Simulation summary

thermal ALD recipe for ruthenium on Ru(0001) with 1,1'-dimethylruthenocene dosed before O₃, doses: 10 Pa for 2 s then 100 Pa for 10 s, with 5 s purges / a mean-field microkinetic model on RPBE//rev-vdW-DF2 (worse than guessing on published processes) (remark: this model missed its lab check; the model has no sink for the precursor's carbon, so any that stays limits growth; no growth of Ru, with solid RuO2 favoured; that may be false, as this functional puts deposition too far uphill) / net Ru atom uptake per ALD cycle at 100 °C 0.00 atoms/nm² / net Ru atom uptake per ALD cycle at 200 °C 0.00 atoms/nm² / net Ru atom uptake per ALD cycle at 300 °C 0.00 atoms/nm²